Simulation summary

## Cd4Bi6O13 in Amm2
PBEsol results
softest optical mode frequency at q = 0 (negative if unstable): 46.09 cm^-1
average high-frequency dielectric constant: 6.494
polarization-averaged long-wavelength refractive index: 2.548